## TiMo5Pt2 [No. 115]
PET-OMat-S (machine-learned potential) results
shear modulus (Hill average): 71.77 GPa
Young's modulus (Hill average): 195.3 GPa
elastic constant C11: 376.1 GPa
elastic constant C12: 170.4 GPa
elastic constant C13: 157.6 GPa
elastic constant C33: 373.4 GPa

## NaIn3P2S2 [No. 115]
PET-OMAD-S (machine-learned potential) results
shear modulus (Hill average): 15.27 GPa
Young's modulus (Hill average): 41.24 GPa
elastic constant C11: 86.78 GPa
elastic constant C12: 18.39 GPa
elastic constant C13: 35.43 GPa
elastic constant C33: 62.39 GPa

## ordered Hf0.5Ti0.5NbC2 [No. 10]
PET-OMat-S (machine-learned potential) results
shear modulus (Hill average): 173.4 GPa
Young's modulus (Hill average): 426.0 GPa
Poisson's ratio (Hill average): 0.228
longitudinal speed of sound in a polycrystal: 7.663 km/s
transverse speed of sound in a polycrystal: 4.550 km/s
elastic Debye temperature: 666.5 K

## CuInCl4 [No. 82]
PET-OMAD-S (machine-learned potential) results
shear modulus (Hill average): 4.81 GPa
Young's modulus (Hill average): 10.88 GPa
elastic constant C11: 8.55 GPa
elastic constant C12: -0.24 GPa
elastic constant C13: 5.22 GPa
elastic constant C33: 14.93 GPa

## MgZn5Se4Te2 [P3m1]
PET-OMat-S (machine-learned potential) results
shear modulus (Hill average): 20.74 GPa
Young's modulus (Hill average): 54.40 GPa
elastic constant C11: 79.39 GPa
elastic constant C12: 36.73 GPa
elastic constant C13: 27.08 GPa
elastic constant C33: 91.89 GPa

## Y3LuGa2B2 [No. 8]
MACE-MPA-0 (machine-learned potential) results
shear modulus (Hill average): 41.83 GPa
Young's modulus (Hill average): 103.7 GPa
highest zone-centre vibration of the computed cell: 366.2 cm⁻¹
Poisson's ratio (Hill average): 0.240
longitudinal speed of sound in a polycrystal: 4.432 km/s
transverse speed of sound in a polycrystal: 2.592 km/s

## BaLaGa2O6 [No. 225]
SevenNet-l3i5 (machine-learned potential) results
shear modulus (Hill average): 67.25 GPa
Young's modulus (Hill average): 175.9 GPa
elastic constant C11: 234.1 GPa
elastic constant C12: 111.8 GPa
elastic constant C44: 71.65 GPa
Poisson's ratio (Hill average): 0.308

## ordered Mg0.75Cd0.25Se0.5Te0.5 [No. 160]
PET-MAD-S 1.6 (machine-learned potential) results
shear modulus (Hill average): 15.32 GPa
Young's modulus (Hill average): 40.86 GPa
elastic constant C11: 64.85 GPa
elastic constant C12: 29.87 GPa
elastic constant C13: 26.51 GPa
elastic constant C33: 72.07 GPa

## CuHg2BS4 [No. 82]
GGA-PBEsol results
shear modulus (Hill average): 29.49 GPa
Young's modulus (Hill average): 79.21 GPa
elastic constant C11: 114.9 GPa
elastic constant C12: 73.05 GPa
elastic constant C13: 70.85 GPa

## Na2CaPbBr6 [No. 146]
PET-OMAD-S (machine-learned potential) results
shear modulus (Hill average): 7.18 GPa
Young's modulus (Hill average): 19.30 GPa
elastic constant C11: 29.47 GPa
elastic constant C12: 16.23 GPa
elastic constant C13: 16.92 GPa
elastic constant C33: 27.18 GPa

## CoAuAg2 [No. 160]
MACE-MPA-0 (machine-learned potential) results
shear modulus (Hill average): 31.77 GPa
Young's modulus (Hill average): 86.90 GPa
elastic constant C11: 169.3 GPa
elastic constant C12: 96.44 GPa
elastic constant C13: 71.51 GPa
elastic constant C33: 167.8 GPa

## CTiV [No. 156], 1 + 1 superlattice
PET-MAD-S 1.6 (machine-learned potential) results
remark: doubtful: the cell is unstable against strain in DFT
shear modulus (Hill average): 51.26 GPa
Young's modulus (Hill average): 139.4 GPa
Poisson's ratio (Hill average): 0.360
longitudinal speed of sound in a polycrystal: 6.736 km/s
transverse speed of sound in a polycrystal: 3.149 km/s
elastic Debye temperature: 462.8 K

## LaY3Te4F4 [P2/m]
PET-MAD-S 1.6 (machine-learned potential) results
shear modulus (Hill average): 26.43 GPa
Young's modulus (Hill average): 69.49 GPa
highest zone-centre vibration of the computed cell: 396.9 cm⁻¹
Poisson's ratio (Hill average): 0.314
longitudinal speed of sound in a polycrystal: 4.240 km/s
transverse speed of sound in a polycrystal: 2.206 km/s

## LaRuNAs [No. 129]
PET-OMat-S (machine-learned potential) results
shear modulus (Hill average): 64.08 GPa
Young's modulus (Hill average): 166.6 GPa
elastic constant C11: 189.1 GPa
elastic constant C12: 89.19 GPa
elastic constant C13: 115.7 GPa
elastic constant C33: 256.8 GPa

## Sr4SnS5 [No. 166]
PET-MAD-S 1.6 (machine-learned potential) results
shear modulus (Hill average): 33.50 GPa
Young's modulus (Hill average): 82.66 GPa
elastic constant C11: 93.37 GPa
elastic constant C12: 26.40 GPa
elastic constant C13: 34.99 GPa
elastic constant C33: 86.17 GPa

## Zr4Pd4LiAg3 [No. 44]
PET-OMat-S (machine-learned potential) results
shear modulus (Hill average): 40.80 GPa
Young's modulus (Hill average): 109.1 GPa
highest zone-centre vibration of the computed cell: 433.9 cm⁻¹
Poisson's ratio (Hill average): 0.337
longitudinal speed of sound in a polycrystal: 4.396 km/s
transverse speed of sound in a polycrystal: 2.182 km/s

## Cd2BeSeTe2 [Imm2]
PET-OMAD-S (machine-learned potential) results
shear modulus (Hill average): 18.74 GPa
Young's modulus (Hill average): 49.92 GPa
Poisson's ratio (Hill average): 0.332
longitudinal speed of sound in a polycrystal: 3.626 km/s
transverse speed of sound in a polycrystal: 1.819 km/s
elastic Debye temperature: 200.6 K

## Ca2OBrI [No. 12]
SevenNet-l3i5 (machine-learned potential) results
shear modulus (Hill average): 7.76 GPa
Young's modulus (Hill average): 20.64 GPa
Poisson's ratio (Hill average): 0.330
longitudinal speed of sound in a polycrystal: 2.987 km/s
transverse speed of sound in a polycrystal: 1.504 km/s
elastic Debye temperature: 162.8 K

## InPO4 [No. 216]
GGA-PBEsol results
shear modulus (Hill average): 11.42 GPa
Young's modulus (Hill average): 32.96 GPa
elastic constant C11: 103.5 GPa
elastic constant C12: 92.72 GPa
elastic constant C44: 18.78 GPa

## SrCa2Si [No. 123]
PET-OMat-S (machine-learned potential) results
shear modulus (Hill average): 11.55 GPa
Young's modulus (Hill average): 29.63 GPa
elastic constant C11: 42.29 GPa
elastic constant C12: 20.94 GPa
elastic constant C13: 15.22 GPa
elastic constant C33: 26.02 GPa

## SrCa2Zn2P4 [C2/m]
GGA-PBEsol results
shear modulus (Hill average): 40.45 GPa
Young's modulus (Hill average): 99.99 GPa
highest zone-centre vibration of the computed cell: 441.0 cm⁻¹
energy of mixing from Sr3Zn2P4 and Ca3Zn2P4 in the C2/m structure: 22.74 meV/atom
Poisson's ratio (Hill average): 0.236
longitudinal speed of sound in a polycrystal: 5.556 km/s

## Ti2Ni2Pd [No. 12]
PET-OMat-S (machine-learned potential) results
shear modulus (Hill average): 44.91 GPa
Young's modulus (Hill average): 123.0 GPa
highest zone-centre vibration of the computed cell: 274.9 cm⁻¹
energy of mixing from Ti2Ni3 and Ti2Pd3 in the C2/m structure: 24.19 meV/atom
Poisson's ratio (Hill average): 0.370
longitudinal speed of sound in a polycrystal: 5.302 km/s

## YLu2ScO6 [P1]
GGA-PBEsol results
shear modulus (Hill average): 70.16 GPa
Young's modulus (Hill average): 183.8 GPa
Poisson's ratio (Hill average): 0.310
longitudinal speed of sound in a polycrystal: 5.961 km/s
transverse speed of sound in a polycrystal: 3.127 km/s

## Pb3ZnS3Te [No. 160]
PET-MAD-S 1.6 (machine-learned potential) results
shear modulus (Hill average): 11.27 GPa
Young's modulus (Hill average): 29.97 GPa
elastic constant C11: 64.42 GPa
elastic constant C12: 41.68 GPa
elastic constant C13: 17.52 GPa
elastic constant C33: 25.85 GPa

## Ba3La4O9 [R-3]
GGA-PBEsol results
shear modulus (Hill average): 30.36 GPa
Young's modulus (Hill average): 82.37 GPa
elastic constant C11: 143.3 GPa
elastic constant C12: 78.29 GPa
elastic constant C13: 64.41 GPa

## ordered HgS0.375Se0.625 [No. 160]
GGA-PBEsol results
shear modulus (Hill average): 14.69 GPa
Young's modulus (Hill average): 40.42 GPa
elastic constant C11: 79.11 GPa
elastic constant C12: 43.68 GPa
elastic constant C13: 39.16 GPa
elastic constant C33: 85.99 GPa

## LaAuAs [P3m1]
SevenNet-0 (machine-learned potential) results
remark: doubtful
shear modulus (Hill average): 19.70 GPa
Young's modulus (Hill average): 55.10 GPa
elastic constant C11: 148.9 GPa
elastic constant C12: 113.5 GPa
elastic constant C13: 63.62 GPa
elastic constant C33: 93.34 GPa

## Cu7Co [Fm-3m]
MACE-MPA-0 (machine-learned potential) results
remark: not the ground state
shear modulus (Hill average): 51.84 GPa
Young's modulus (Hill average): 137.7 GPa
elastic constant C11: 166.2 GPa
elastic constant C12: 117.6 GPa
elastic constant C44: 85.61 GPa
Poisson's ratio (Hill average): 0.328

## SrMg2Cu2 [No. 139]
MACE-MPA-0 (machine-learned potential) results
shear modulus (Hill average): 18.38 GPa
Young's modulus (Hill average): 47.58 GPa
elastic constant C11: 50.98 GPa
elastic constant C12: 29.22 GPa
elastic constant C13: 31.19 GPa
elastic constant C33: 64.41 GPa

## Nb3Ru6MnFe2 [No. 71]
PET-OMat-S (machine-learned potential) results
shear modulus (Hill average): 85.25 GPa
Young's modulus (Hill average): 227.1 GPa
highest zone-centre vibration of the computed cell: 235.7 cm⁻¹
energy of mixing from NbRu2Fe and NbRu2Mn in the Fm-3m structure: 0.018 meV/atom
Poisson's ratio (Hill average): 0.332
longitudinal speed of sound in a polycrystal: 5.883 km/s

## FeRhF6 [No. 148]
GGA-PBEsol results
shear modulus (Hill average): 33.96 GPa
Young's modulus (Hill average): 76.29 GPa
elastic constant C11: 69.07 GPa
elastic constant C12: -9.76 GPa
elastic constant C13: 32.03 GPa
elastic constant C33: 94.82 GPa

## CaAsN [No. 11]
PET-OMAD-S (machine-learned potential) results
shear modulus (Hill average): 37.64 GPa
Young's modulus (Hill average): 94.23 GPa
Poisson's ratio (Hill average): 0.252
longitudinal speed of sound in a polycrystal: 5.348 km/s
transverse speed of sound in a polycrystal: 3.081 km/s
elastic Debye temperature: 388.6 K